DFT results

Crystal & Symmetry & Case & measured & Theory & Remark & Result \\
\hline
germanium diselenide (GeSe$_2$) & - & neutral Se$_{Ge}$ in a sheet, periodic cell with 36 atoms & - & HSE06 & - & calculated widest gap near the Fermi level 1.402 eV; calculated gap between filled and empty levels 1.402 eV \\
alpha-tin monosulfide(0 1 0) slab & - & 6.0 Å slab & SnS (Pnma): ionisation energy = 4.71 eV (single crystal, 300 K, XPS) & HSE06@PBE & - & ionization energy 5.5 eV \\
orthorhombic Cd2 Mg2 S1 Se1 Te2 & Pmm2 & - & - & HSE03 & - & calculated band gap 1.9 eV \\
MoW3O8 & P-6m2 & - & - & PBE+D3(BJ) & doubtful: the cell and its end members may not have kept one structure & energy of mixing from WO2 and MoO2 in the P63/mmc structure 0.256 meV/atom \\
molybdenum phosphide (MoP) & - & (10-10) film, ~14 Å thick, outermost P replaced by C & - & PBE & - & density of states within about 0.2 eV of the Fermi level 0.591 states/eV per atom \\
CdHgS2 & P3m1 & (11-20) surface, 8.3 Å film & - & PBEsol & - & mean distance to the nearest neighbour 2.476 Å; distance between the film's outermost nuclei 6.574 Å; shortest distance between two atoms 2.438 Å \\
hexagonal In1 O3 Sc1(10$\bar{1}$0) slab & P6$_3$/mmc & 6.0 Å slab & - & LDA & - & electron affinity 5.1 eV \\
Cd2 Mg1 O6 Zn3 & - & (10-10) film, ~10 Å slab cut parallel to the {11-20} planes of the hexagonal parent structure & - & r2SCAN & - & electron affinity 4.5 eV \\
monoclinic N5 Sc4 Y1 & C2/m & Mg$_{Sc}$ (site 2 of 2), 1-in-12 replacement & - & r2SCAN & - & lattice constant a 10.76 Å; lattice constant b 3.241 Å; lattice constant c 7.963 Å; mean distance from the doped site to its 6 nearest neighbours 2.324 Å; change in volume per atom -0.270 % \\
Bi2Te3-type indium(III) telluride & - & sheet, 2-layer slab & - & PBE+D3(BJ) & - & work function 5.2 eV \\
L10 NiFe & P4/mmm & (110) surface, 8.7 Å film & - & SevenNet-l3i5 (machine-learned potential) & - & surface energy 2.1 J/m2 \\
Cs2Rb2IrCuC4 & P3m1 & - & - & MACE-MPA-0 (machine-learned potential) & - & bulk modulus 30 GPa \\
tetragonal Au4 Bi1 In1 Pd2 & P4/mmm & - & - & PBEsol & - & density of states within about 0.4 eV of the Fermi level 0.407 states/eV per atom; energy of mixing from Au2PdIn and Au2PdBi in the P4/mmm structure 17.91 meV/atom \\
cubic palladium diselenide (PdSe$_2$) & Pa$\bar{3}$ & (0 0 1)-oriented surface, 6.2 Å slab & - & WC & doubtful & density of states within about 0.2 eV of the Fermi level 0.317 states/eV per atom \\
rhombohedral Ga1 In3 N4 & R3m & neutral V$_{N}$ (site 1 of 4), periodic cell with 32 atoms & - & PBEsol & - & mean outward shift of the defect site's first shell of neighbours -0.069 Å; largest shift of a host atom 0.074 Å \\
hexagonal magnesium sulfide (MgS) & P6$_3$mc & Sb$_{S}$ (site 3 of 4), doped with 3.12% antimony & - & PBEsol & doubtful: the moment doesn't fit the electron count, so bands are partly filled on this k-mesh & net spin moment of the cell 0.778 μB; largest spin moment on one atom 0.221 μB \\
tetragonal Cu1 Ir2(1 0 1) slab & I4/mcm & 5.3 Å slab & - & PBEsol & - & surface energy 1.9 J/m2 \\
α2-Au$_3$Zn & - & - & - & PBEsol & - & density of states within about 0.4 eV of the Fermi level 0.229 states/eV per atom \\
Mo4W2CoIr & Pm & - & - & PBE & - & mean distance from Mo to its 14 nearest neighbours 2.880 Å; mean distance from W to its 14 nearest neighbours 2.878 Å \\
monoclinic Sb2 Se1 Te2(0 1 0) slab & Cm & 4.2 Å slab & - & RPBE+D3 & - & ionization energy 4.6 eV \\
orthorhombic Hf1 N3 Ti1 Zr1 & Imm2 & neutral V$_{Hf}$, periodic cell with 30 atoms & - & r2SCAN & - & mean outward shift of the defect site's first shell of neighbours 0.102 Å; largest shift of a host atom 0.182 Å \\
CuPt-ordered GaAlAs2 & R3m & (11-20) surface, 12.0 Å film & - & HSE06@PBE & - & electron affinity 3.9 eV \\
Ga4AlP5 & Imm2 & (100) surface, 7.8 Å film & - & HSE06@PBE & - & calculated band gap 2.0 eV \\
monoclinic Ge1 Se4 Sn1 & P2/m & - & - & PBE+D3(BJ) & - & volume 24 Å³/atom \\